{"formula": "Tl2Ga2SeTeS2", "sg": "Pma2", "xc": "GGA-PBEsol", "average nearest-neighbor distance around S (CN = 2) [Å]": 2.328}